CAM-B3LYP predicts that Al<sub>2</sub>GaInSb<sub>4</sub> (I-4, tetragonal) has a calculated band gap of 3.40 eV.

DFT-PBEsol predicts that La<sub>6</sub>SbPSe<sub>4</sub> (C2/m, monoclinic) (at the lattice parameters of La<sub>6</sub>AsPSe<sub>4</sub>) has a calculated band gap of 0.00 eV.

HISS predicts that TiNbZn (Imm2) (on the lattice of TiNbAl) has a calculated band gap of 0.00 eV.

DFT (LDA) predicts that Pb<sub>3</sub>SrO<sub>4</sub> (I4mm, tetragonal) (remark: doubtful: it relaxed to a cell whose proportions differ from the given one's by over 8%) has a calculated band gap of 1.37 eV.

hybrid DFT (HSE06) predicts that Ga<sub>2</sub>InP<sub>2</sub>Sb (Imm2, orthorhombic) (-0.75% axial strain in the [010] direction) has a calculated band gap of 0.85 eV.

HSE12 gives Zr<sub>2</sub>P<sub>2</sub>S (I4/mmm, tetragonal) a calculated band gap of 0.00 eV.

optB86b-vdW gives Zn<sub>2</sub>Pd<sub>3</sub>Hf (P4/mmm, tetragonal) a calculated band gap of 0.00 eV.

r²SCAN+D4 predicts that Ag2Al2STeSe2 (C2) (-0.5% biaxial strain in the (001) plane) has a calculated band gap of 1.84 eV.

mBEEF gives SnCd<sub>3</sub>Se<sub>4</sub> (I-42m, tetragonal) (-1% axial strain in the [100] direction) a calculated band gap of 1.37 eV.

rMS-RPBEl predicts that Cs3Au2Cl2Br3 (I4/mmm) has a calculated band gap of 1.47 eV.

hybrid DFT (HSE06) predicts that HIrS2 (R3m) has a calculated band gap of 2.53 eV.

hybrid DFT (HSE06) predicts that HgLiFrTe<sub>2</sub> (I-4m2, tetragonal) has a calculated band gap of 1.38 eV.

rMGGAC predicts that PbMg<sub>2</sub>S<sub>3</sub> (P-3m1, trigonal) (-1% equibiaxial strain in (0001)) has a calculated band gap of 1.53 eV.

SCAN predicts that Al3P2As (I-4m2) has a calculated band gap of 1.81 eV.

DFT (r2SCAN) predicts that Ag<sub>4</sub>AuSb (P2/m, monoclinic) has a calculated band gap of 0.00 eV.

hybrid DFT (HSE06) gives GaCo<sub>4</sub>Y (F-43m, cubic) (-1% axial strain in the [001] direction) a calculated band gap of 0.00 eV.

hybrid DFT (HSE06) gives Mg4GeSiO8 (P3m1) a calculated band gap of 5.91 eV.

B1WC predicts that Lu<sub>2</sub>O<sub>3</sub> (Pnma, orthorhombic) has a calculated band gap of 4.18 eV. In experiments on Lu2O3 (Ia-3), the band gap is 5.5 eV.

LDA+SOC gives VZn3 (P63/mmc) a calculated band gap of 0.00 eV.

DFT-PBEsol predicts that MgLa2SiO6 (I4/m) has a calculated band gap of 3.44 eV.

DD-r²SCANH gives SrZn2F6 (C2/m) (+2.4% biaxial strain in the (001) plane, other dimensions held) a calculated band gap of 10.58 eV.

MVS gives Ni<sub>2</sub>CoPtSi<sub>2</sub> (P4mm, tetragonal) (at the lattice parameters of PtPdNi<sub>2</sub>Si<sub>2</sub>) a calculated band gap of 0.00 eV.

HSE12s predicts that Ca2CdBi2 (Cmc21) (on the lattice of Sr2CdBi2) has a calculated band gap of 0.35 eV.

HSE06+D3(BJ) predicts that ScSb<sub>2</sub>Se<sub>2</sub>S<sub>2</sub>Br (C2/m, monoclinic) (+1% axial strain in the [010] direction) has a calculated band gap of 1.78 eV.

hybrid DFT (HSE06) gives GaAgPdHf (F-43m, cubic) a calculated band gap of 0.00 eV.

BEEF-vdW gives Ta<sub>6</sub>O (C2/m, monoclinic) (pressurized to 15 GPa) a calculated band gap of 0.00 eV.

HSE06+D3(BJ) predicts that Pt<sub>2</sub>TaS<sub>3</sub>Se<sub>3</sub> (P3m1, trigonal) (-2.4% axial strain in the [1-100] direction) has a calculated band gap of 0.00 eV.

HSE06+D3 predicts that Bi2S2BrI (Pmm2) (on the lattice of Lu2S2BrI) has a calculated band gap of 2.20 eV.

DFT-PBEsol gives K<sub>2</sub>TeO<sub>4</sub> (I-42m, tetragonal) a calculated band gap of 3.00 eV.

hybrid DFT (HSE06) predicts that Ga<sub>2</sub>In<sub>5</sub>P<sub>3</sub>As<sub>4</sub> (R3m, rhombohedral) has a calculated band gap of 0.62 eV.

HISS gives SnGaMg<sub>6</sub> (Amm2, orthorhombic) a calculated band gap of 0.00 eV.

BLYP predicts that GaBNSb (Cm) has a calculated band gap of 0.00 eV.